DFT results

With r2SCAN, we obtain for Ag2 Ga2 O3 S1 (C2) (remark: doubtful: the cell and its end members may not have kept one structure) an energy of mixing from AgGaS2 and AgGaO2 in the I-42d structure of 6.876 meV/atom.